Computed values

Crystal, Case, Functional, Length of the newly formed C-C bond in the product [angstrom]
diamond(001)-2×1 with H on all other surface sites, "reaction C2H2(g) → C2H2* (addition to dangling bonds; one C atom bonds to the bare site) at a bare C atom, H adsorbed on a neighbouring C atom, 1.01 nm² slab cell", r2SCAN+rVV10, 1.51